H/Ru(0001) (1 ML, fcc hollow), O atom (in HO4Ru; bonded to Ru, and to 3 Ru of the surface) of reacted RuO4 (turned into HO4Ru (with H from the slab, on Ru)), coverage 0.99 per nm²; r²SCAN+rVV10 (remark: other products may be lower); bond length O-Ru 1.90 Å; shortest bond length O-Ru (to the surface) 2.07 Å; longest bond length O-Ru (to the surface) 2.17 Å; height above the adsorbate-free surface's top heavy atom 1.5 Å
clean Mo(110), O atom (bonded to Ru) of intact adsorbed RuO4, coverage 0.89 per nm²; r²SCAN+rVV10 (remark: partly dissociated, with a bond stretched by over 18%; at best metastable, as a reacted form is lower); bond length O-Ru 1.65 Å; height above the adsorbate-free surface's top heavy atom 4.3 Å
Si(100)-(2×1):Cl with Cl–Si–Si–Cl dimers, O atom (bonded to Ru; one of 2 alike) of intact adsorbed RuO4, coverage 0.85 per nm²; r²SCAN+rVV10 (remark: at best metastable, as a reacted form is lower; a bond of the surface opens); bond length O-Ru 1.67 Å; height above the adsorbate-free surface's top heavy atom 2.4 Å
clean (010)-oriented NiSi surface (Pnma convention, b shorter than a and c), O atom (in O3Ru; bonded to Ru, and to Si and Ni of the surface) of reacted RuO4 (split into O3Ru (on Ni and Si) and O (on Si)), coverage 0.89 per nm²; r²SCAN+rVV10 (remark: the thin slab distorts; the surface is metastable, as it has a lower form; other products may be lower); bond length O-Ru 2.08 Å; bond length O-Si (to the surface) 1.65 Å; bond length O-Ni (to the surface) 1.98 Å; height above the adsorbate-free surface's top heavy atom 1.0 Å
amorphous SiO2 with 4.1 Si-CH3 per nm², O atom (in O4Ru; bonded to Ru, and to C of the surface) of reacted RuO4 (turned into CH3O4Ru (with CH3 from the slab, on Si)), coverage 0.69 per nm²; r²SCAN+rVV10 (remark: one small patch, and a learned potential made the glass; other products may be lower); bond length O-Ru 1.87 Å; bond length O-C (to the surface) 1.42 Å; height above the adsorbate-free surface's top heavy atom 2.7 Å